Task: estimate the r2SCAN+D3(BJ)-ATM result for AgZnAsO4 in I-4.
Answer: volume per atom 14.3 A^3/atom

Q: What does HSE06 give for Zn3CdMg2Se6 in #156?
A: The volume per atom is 20.1 A^3/atom.